Calculations on BaPdV2O8 in #147 (evaluated at temperature T = 600 K) with r2SCAN meta-GGA yield a κL,a of 1.7 W/m·K, a lattice contribution to the b-axis thermal conductivity of 1.7 W/m·K and a lattice thermal conductivity along the c axis of 1.2 W/m·K.

With r²SCAN+rVV10, we obtain for BaSeF in C2/m (at 300 K) a lattice thermal conductivity of 2.6 W/m·K, a lattice thermal conductivity κl in the absence of isotopic disorder of 2.7 W/m·K, a lattice thermal conductivity at a grain size of 100 nm of 2.0 W/m·K, a lattice heat diffusivity of 1.6 mm²/s, an isochoric heat capacity per unit volume of 1.63 MJ/(m³ K) and a specific-heat-weighted anharmonic phonon linewidth in percent of frequency of 2.2.

Calculations on Nd2MoO4(SeO3)2 in P-1 (at 600 K) with r2SCAN meta-GGA yield a lattice thermal conductivity of 1.5 W/m·K, a lattice thermal conductivity κl in the absence of isotopic disorder of 1.5 W/m·K, a lattice thermal conductivity at a grain size of 100 nm of 1.3 W/m·K, a lattice heat diffusivity of 0.57 mm²/s, an isochoric heat capacity per unit volume of 2.61 MJ/(m³ K) and a specific-heat-weighted anharmonic phonon linewidth in percent of frequency of 4.7.

With r2SCAN meta-GGA, we obtain for GeIrS in #14 (evaluated at temperature T = 300 K) a κL,a of 19 W/m·K, a lattice contribution to the b-axis thermal conductivity of 24 W/m·K and a lattice thermal conductivity along the c axis of 22 W/m·K.

With r2SCAN meta-GGA, we obtain for ScSnNbO6 in P42nm (at 300 K) a κL,a of 12 W/m·K, a lattice contribution to the b-axis thermal conductivity of 12 W/m·K and a lattice thermal conductivity along the c axis of 12 W/m·K.

Calculations on ZrWO4 in #141 (evaluated at temperature T = 600 K) with r²SCAN+U yield a lattice thermal conductivity of 7.4 W/m·K, a lattice thermal conductivity κl in the absence of isotopic disorder of 7.4 W/m·K, a lattice thermal conductivity at a grain size of 100 nm of 6.2 W/m·K, a lattice heat diffusivity of 2.0 mm²/s, an isochoric heat capacity per unit volume of 3.61 MJ/(m³ K) and a specific-heat-weighted anharmonic phonon linewidth in percent of frequency of 5.4.

With r2SCAN meta-GGA, we obtain for Sr3PbF8 in #139 (evaluated at temperature T = 300 K) a κL,a of 3.3 W/m·K, a lattice contribution to the b-axis thermal conductivity of 3.3 W/m·K and a lattice thermal conductivity along the c axis of 3.1 W/m·K.

With r2SCAN meta-GGA, we obtain for Ho2O3 in #12 (evaluated at temperature T = 300 K) a lattice thermal conductivity of 4.2 W/m·K, a lattice thermal conductivity κl in the absence of isotopic disorder of 4.2 W/m·K, a lattice thermal conductivity at a grain size of 100 nm of 3.0 W/m·K, a lattice heat diffusivity of 1.7 mm²/s, an isochoric heat capacity per unit volume of 2.52 MJ/(m³ K) and a specific-heat-weighted anharmonic phonon linewidth in percent of frequency of 3.5.

With r2SCAN meta-GGA, we obtain for BiInGa2S6 in #15 (evaluated at temperature T = 300 K) a lattice thermal conductivity of 1.2 W/m·K, a lattice thermal conductivity κl in the absence of isotopic disorder of 1.2 W/m·K, a lattice thermal conductivity at a grain size of 100 nm of 0.82 W/m·K, a lattice heat diffusivity of 0.71 mm²/s, an isochoric heat capacity per unit volume of 1.63 MJ/(m³ K) and a specific-heat-weighted anharmonic phonon linewidth in percent of frequency of 7.1.

With r2SCAN meta-GGA, we obtain for Lu3CuO6 in #2 (evaluated at temperature T = 600 K) a lattice thermal conductivity of 3.8 W/m·K, a lattice thermal conductivity κl in the absence of isotopic disorder of 3.8 W/m·K, a lattice thermal conductivity at a grain size of 100 nm of 2.6 W/m·K, a lattice heat diffusivity of 1.2 mm²/s, an isochoric heat capacity per unit volume of 3.19 MJ/(m³ K) and a specific-heat-weighted anharmonic phonon linewidth in percent of frequency of 5.7.

Calculations on Ba3Ta2MoO9 in #164 (evaluated at temperature T = 300 K) with r²SCAN+U (remark: metallic, and in good metals electrons carry most of the heat; the lattice part leaves out scattering by electrons, so may be too high) yield a lattice thermal conductivity of 8.5 W/m·K, a lattice thermal conductivity κl in the absence of isotopic disorder of 8.5 W/m·K, a lattice thermal conductivity at a grain size of 100 nm of 5.6 W/m·K, a lattice heat diffusivity of 3.5 mm²/s, an isochoric heat capacity per unit volume of 2.45 MJ/(m³ K) and a specific-heat-weighted anharmonic phonon linewidth in percent of frequency of 1.2.

Calculations on YBi2InO6 in #14 (evaluated at temperature T = 300 K) with r2SCAN meta-GGA yield a κL,a of 3.7 W/m·K, a lattice contribution to the b-axis thermal conductivity of 3.3 W/m·K and a lattice thermal conductivity along the c axis of 3.7 W/m·K.